First-principles data

Task: estimate the ωB97M-V/SMD//B3LYP-D4 result for the aqueous cleavage of the Si-H bond of SiH2(GeH3)-H (a cluster model of SiGe) by HF2⁻ (3 further explicit waters, etchant at 1 mol/L, associative path) (remark: this method missed its lab check; the change with temperature is unreliable).
Answer: activation free energy at 80 °C (largest rise from the reactants or any earlier minimum) 81.8 kJ/mol and log10 of the pseudo-first-order Eyring rate constant per bond in s⁻¹ at 80 °C and 1 mol/L etchant 0.8

Q: What does DD-PBE0 give for the Cl-for-O substitution in amorphous In-Zn oxide with 2 In to every 1 Zn (at an O site with original bond lengths of 2.11, 2.14 and 2.16 Å (In–O) and 2.39 Å (Zn–O)) (remark: a learned potential made the glass; not checked against measurements; one site in one model; includes a lasting rearrangement of the glass)?
A: The (1+/1−) charge transition level below the CBM is -0.44 eV.

Q: What does ωB97M-V/SMD//B3LYP-D4 with no outer waters give for aqueous [Cu(H3SiO4)2(H2O)4] (octahedral, doublet, ligand bound by 2 O, protonated at O ×6; ligand, in any protonation state: silicate)?
A: The HOMO energy level (E_HOMO) is -10.113 eV, the energy of the lowest unoccupied molecular orbital (which may be diffuse) is -0.111 eV, the gas-to-solution transfer energy (continuum solvent model) is -201.5 kJ/mol and the molecular electric dipole moment is 11.64 D.

Task: estimate the DFT-r2SCAN result for a Ga atom (bonded to 5 O; 3.98 Å from the defect) at an O vacancy holding two H (charge +2; as one H on metal and a hydroxyl; the missing O was bonded to 2 In, 1 Ga and 1 Zn; nearest metals Zn at 2.0 Å, Ga at 2.1 Å, In at 2.5 Å, In at 2.9 Å and Ga at 3.2 Å) in amorphous In-Ga-Zn oxide (In:Ga:Zn = 1:2:1) (remark: not checked against measurements; a learned potential made the glass; without the cell's charged background, about 0.2 eV higher per unit of positive charge; with the core hole its sign may differ).
Answer: ΔE_B(Ga 1s, initial state) with respect to the pristine-film Ga average 0.16 eV and initial-state Ga 1s core-level binding energy shift relative to the same atom in the defect-free structure 0.15 eV

Task: estimate the TASK result for an O vacancy near the interface of amorphous ZrO2 on amorphous Al2O3 (0.6 Å into the amorphous ZrO2 from interface 2, at a site bonded to 1 Al + 3 Zr) (remark: one site in one model; a nearby site is lower; a lower state of another sort isn't counted; a lower structure may be missing; the same calculation in HSE06 missed its lab check).
Answer: effective correlation energy U_eff at charge state +1 0.16 eV

Task: estimate the optB88-vdW//rev-vdW-DF2 result for the reaction Al(CH2CHCH2)(CH3)* → Al(CH3)* + CH2CHCH2* on Al/Ni-terminated NiAl(110) (remark: the same calculation in rev-vdW-DF2 missed its lab check; no saddle was found on the path).
Answer: barrier along the proposed path, relative to the adsorbed reactant 0.35 eV

Q: What does r2SCAN ΔSCF on r2SCAN+rVV10 geometries give for a C atom (in C5H9N2, which has no bond to the surface; bonded to H, C and N; one of 2 alike) of reacted 1,3-dimethylimidazol-2-ylidene (turned into C5H9N2 (with H from the slab, with no bond to the surface)) on ruthenium (0001) bearing a complete H adlayer in the fcc positions (adsorbed at an areal density of 0.99/nm²) (remark: its lab check passed, but had no case like this; other products may be lower; the hole is probably overscreened in this small cell; a charge-transfer final state, so the main line may lie higher)?
A: The Fermi-referenced C 1s XPS binding energy calibrated to a single measured peak is 286.51 eV.

Task: estimate the ωB97M-V/SMD//B3LYP-D4 with 12 explicit outer waters plus a DLPNO-CCSD(T) correction found without them result for the aqueous equilibrium [Hf(OH)2(H2O)6]²⁺ + NH3 ⇌ [Hf(NH3)(OH)2(H2O)5]²⁺ + H2O (remark: not checked against measurements, and ωB97M-V/SMD's mean absolute error on binding constants is 1.8 log units).
Answer: base-10 logarithm of the equilibrium constant at 25 °C 4.7

Q: What does scalar-relativistic r2SCAN give for a neutral N atom interacting with a neutral Ca atom in vacuum (lowest-energy electronic solution found, interaction potential in units of the bare nucleus–nucleus Coulomb energy) (remark: not checked against measurements)?
A: The φ(r = 0.35 Å) is 0.160, the φ(r = 0.4 Å) is 0.132, the φ(r = 0.45 Å) is 0.112, the φ(r = 0.6 Å) is 0.0654, the φ(r = 0.7 Å) is 0.0427 and the φ(r = 0.8 Å) is 0.0273.

Q: What does a collision-limit estimate on ωB97M(2)//PBE0-D3(BJ) give for the gas-phase reaction AlCl2(NH2) → AlCl(NH2) + Cl (remark: not checked against measurements)?
A: The common logarithm of an upper bound on the high-pressure-limit rate constant in s⁻¹ at 200 °C is -37.3, the common logarithm of an upper bound on the high-pressure-limit rate constant in s⁻¹ at 300 °C is -27.8 and the common logarithm of an upper bound on the high-pressure-limit rate constant in s⁻¹ at 400 °C is -21.2.

Task: estimate the HSE06 on r2SCAN geometries result for an O atom (bonded to 3 In; 2.72 Å from the defect) at interstitial H (charge -1; as H on metal; nearest metals In at 2.0 Å, In at 2.0 Å, In at 2.8 Å, In at 2.9 Å and In at 3.0 Å) in amorphous In-Ga-Zn-O (In:Ga:Zn = 3:1:1) (remark: such values missed their lab check; a learned potential made the glass; usually not the lowest form at this charge; includes a lasting rearrangement of the glass).
Answer: electric quadrupole coupling constant C_Q of the O-17 nucleus 6.00 MHz

Task: estimate the rev-vdW-DF2 result for the reaction HI* + O* → OH* + I* on Ni/Si-terminated NiSi(010) (axes b < a < c) (remark: this method missed its lab check; a lower minimum lies just before the saddle).
Answer: activation barrier with respect to the separately adsorbed reactants 0.11 eV

Task: estimate the r2SCAN+rVV10 result for one He atom in amorphous SiOCN (hydrogen content 11 at.%, cell composition Si40O40N18C10H14) (at one cell's bottleneck, in a ring of 9 Si, 1 C, 3 N and 5 O atoms, centred 2.14 Å from the nearest atom of the undisturbed glass, closest contact He to H 2.19 Å, at the transition state) (remark: the glass is a bond-switching model).
Answer: atoms-in-molecules (AIM) charge on helium -0.02 e, maximum displacement magnitude among the glass matrix atoms 0.54 Å and strain energy E_strain of the host glass 0.09 eV

Task: estimate the r2SCAN with HSE06 band edges result for C at an interstitial site in ordered In0.125Al0.875N (Cm, #8) (chemically ordered alloy, growth conditions giving the lowest formation energy, Δμ(C) = 0 eV with respect to elemental C) (remark: a lower state may be missing; not checked against measurements).
Answer: ΔE_f(q = +2) with the Fermi energy at the VBM 0.82 eV, ΔE_f(q = +1) with the Fermi energy at the VBM 2.74 eV, ΔE_f(q = 0) with the Fermi energy at the VBM 5.49 eV, ΔE_f(q = -1) with the Fermi energy at the VBM 9.26 eV, ΔE_f(q = -2) with the Fermi energy at the VBM 13.36 eV and formation energy with the Fermi level at midgap 5.01 eV

Q: What does harmonic transition-state theory on RPBE//rev-vdW-DF2 give for Mo(C6H6)(CO)3* dissociation into Mo(C6H6)(CO)2* and CO* on O-precovered Mo(110) (11.4 O/nm²) (A = 1.75 nm²) (remark: the layer rearranges into a higher form than its reference, and a lower one may exist; the layer has a lower arrangement that the search missed; the reactant is unbound in this method, so this means little)?
A: The log10 of the forward rate constant in s⁻¹ at 200 °C is 8.2, the log10 of the forward rate constant in s⁻¹ at 300 °C is 9.0 and the log10 of the forward rate constant in s⁻¹ at 400 °C is 9.5.

Task: estimate the RPBE at r2SCAN's lattice result for B on C's site next to F on C's site in 4H-SiC (P63mc) (4H polytype, charge +2, Cs symmetry, local vibrational mode: the 2nd highest of 2, in a phonon gap) (remark: its lab check passed, but had no case like this).
Answer: harmonic frequency 714 cm⁻¹

Q: What does rev-vdW-DF2 give for a (10-11)-oriented surface of Pd2Si (palladium silicide) (P-62m, #189) (outer planes as cut: Pd/Pd/Pd/Si at depths of 0.0/0.3/0.8/1.0 Å) (remark: not checked against measurements)?
A: The workfunction is 4.8 eV.
As measured, Pd2Si (P-62m) has a work function of 5.1 eV (approximate mid-value of reported values).

Q: What does r2SCAN ΔSCF on r2SCAN+rVV10 geometries give for a Mg atom (bonded to 3 C, and to Co and Si of the surface) of intact adsorbed MgCp2 on Si-terminated bare CoSi2(111) surface (outermost trilayer Si-Co-Si) (adsorbed at an areal density of 0.91/nm²) (remark: its lab check passed, but had no case like this; partly dissociated, with a bond stretched by over 18%; its calibration, in a metal, may not carry over)?
A: The Fermi-referenced Mg 2p3/2 XPS binding energy calibrated to a single measured peak is 50.55 eV.

Q: What does ωB97M-V/SMD//B3LYP-D4 with 12 explicit outer waters give for the aqueous species NiI(H2O)5⁺ (octahedral structure, 2S + 1 = 3)?
A: The total IAO charge on the outer water molecules is 0.42 e.

Task: estimate the r2SCAN+rVV10 result for one CO2 molecule in P2O5-SiO2 glass with an atomic ratio Si:P of 8:1 (model composition Si32P4O74) (at the bottleneck of one simulation cell, within a ring of 7 Si, 1 P and 8 O, centered 2.04 Å from the nearest atom of the unperturbed glass, shortest contact C···O 2.48 Å) (remark: not checked against measurements; the glass is a bond-switching model).
Answer: permeation barrier (highest point on the lowest-barrier path through the glass, relative to the free gas) 0.96 eV, migration energy E_m (deepest site to the peak of the lowest-barrier path across the glass) 1.41 eV and ΔZPE (permeation barrier) 0.05 eV

Q: What does r2SCAN on HSE06 geometries give for N at the O position complexed with a Ga vacancy in β-gallium oxide (C2/m, #12) (charge +3, spin 1/2, on the Ga site with 4 O at a mean 1.84 Å and the O site with 3 Ga at a mean 1.91 Å, about Cs symmetry, nucleus: Ga with 5 O at 1.89 to 2.05 Å, 3.52 Å from the atom with the most spin, mean of 2 alike) (remark: the isotropic part lacks core polarization; in a test radical the isotropic part was over 25% off the all-electron value)?
A: The gallium-69 contact hyperfine constant is 16.4 MHz and the Ga-69 dipolar hyperfine constant A_dip (A∥ = A_iso + 2A_dip) is 1.58 MHz.

Task: estimate the r2SCAN+rVV10 result for a Hf atom (bonded to 4 O) of gaseous tetrakis(tert-butoxo)hafnium (Hf(OtBu)4) (free molecule).
Answer: internuclear distance of the hafnium-oxygen bond 1.92 Å

Q: What does DFT-r2SCAN give for an In atom (bonded to 6 O; to 5 O without the defect; 3.48 Å from the defect) at interstitial H (charge -1; as H on metal; nearest metals Zn at 1.6 Å, Zn at 1.8 Å, Ga at 3.0 Å, Zn at 3.4 Å and Zn at 3.4 Å) in amorphous InGaZnO4 (cooled at 3 K/ps) (remark: not checked against measurements; a learned potential made the glass; usually not the lowest form at this charge; includes a lasting rearrangement of the glass; without the cell's charged background, about 0.2 eV higher per unit of positive charge; with the core hole its sign may differ)?
A: The ΔE_B(In 1s, initial state) with respect to the pristine-film In average is 0.26 eV and the initial-state In 1s core-level binding energy shift relative to the same atom in the defect-free structure is -0.17 eV.

Q: What does DFT-r2SCAN give for B2IrMo2 (Pnnm, #58) (r2SCAN-relaxed structure, c < a < b)?
A: The ballistic conductance per unit area across the (111) plane is 0.473 ×10¹⁵ S/m².

Q: What does ωB97M-V//r2SCAN+rVV10 give for the etch reaction ZrF4(s) + 3 iPrOH(g) → ZrF(OiPr)3(g) + 3 HF(g) of ZrF4 bulk (C2/c) (remark: only r2SCAN+rVV10 has a lab check's verdict)?
A: The energy change of the overall reaction per etched atom is 3.79 eV.

Task: estimate the harmonic transition-state theory on rev-vdW-DF2 result for the reaction Al(CH3)2F* → Al(CH3)2* + F* on Al/Ir-terminated IrAl(110) (remark: this method missed its lab check on barriers).
Answer: log10 of the forward rate constant in s⁻¹ at 200 °C 0.8, log10 of the forward rate constant in s⁻¹ at 300 °C 3.0, log10 of the forward rate constant in s⁻¹ at 400 °C 4.5, log10 k_b (s⁻¹ per site, unit coverages) at 300 °C 10.7 and log10 of the reaction probability per incident gas molecule at 300 °C 0.0

Q: What does DFT-r2SCAN give for an In atom (bonded to 5 O at 2.07 to 2.27 Å) (the lower in coupling of 2 such) in amorphous In-Zn oxide (In:Zn = 5:1) (defect-free, quenched sample 2) (remark: such values missed their lab check, which had only other elements; a learned potential made the glass)?
A: The ¹¹⁵In quadrupolar coupling constant C_Q is -113 MHz and the EFG asymmetry parameter η is 0.41.

Task: estimate the optB88-vdW//rev-vdW-DF2 result for the surface reaction SiOC(CH3)(CHC(CH3)(O))(ads) → acac(ads) + Si(ads) on Rh(211) (acac: acetylacetonate) (remark: the same calculation in rev-vdW-DF2 missed its lab check).
Answer: reaction barrier measured from the adsorbed reactant 0.90 eV

Q: What does r2SCAN-D4//ωB97X-D3(BJ) give for the gas-phase dissociative ionization e⁻ + SbCl2(SMe) → SbCl2⁺ + SMe + 2 e⁻ (remark: not checked against measurements)?
A: The thermochemical threshold at 0 K is 10.79 eV.

Q: What does DFT-PBEsol give for the band of the O-H stretch of OH bonded to three Al (7 modes per cell) on chlorinated α-Al2O3(0001), with 5.1 terminal Cl and 5.1 bridging OH per nm² (1.4 nm² cell)?
A: The ⟨d⟩ of the stretching bonds is 0.986 Å.

Q: What does transition-state theory on r2SCAN+rVV10 give for the reaction MeSH → SMe* + H* (by S-H scission, opening one of the surface's Si-O bonds; MeSH = methanethiol) on methyl-functionalized amorphous SiO2 (model of SiOCH) with 2.8 Si-CH3/nm² and 1.4 OH/nm² (1.45 nm² supercell, gas pressure 10 Pa) (remark: this method missed its lab check on sticking probabilities; one patch of a glass that a learned potential made; the product can fall back, so it assumes a further step that takes 1 s; the slab may have a lower form)?
A: The lg(r_net / s⁻¹) per site, competing pathways excluded, T = 150 °C is -11.4, the lg(r_net / s⁻¹) per site, competing pathways excluded, T = 250 °C is -11.6, the lg(r_net / s⁻¹) per site, competing pathways excluded, T = 350 °C is -11.8 and the lg(r_net / s⁻¹) per site, competing pathways excluded, T = 450 °C is -12.0.

Task: estimate the r2SCAN+rVV10//rev-vdW-DF2 result for the reaction SiCH3* → CH3* + Si* on Si-terminated IrSi(011) (axes b < a < c) (remark: the same calculation in rev-vdW-DF2 missed its lab check).
Answer: reaction barrier measured from the adsorbed reactant 1.31 eV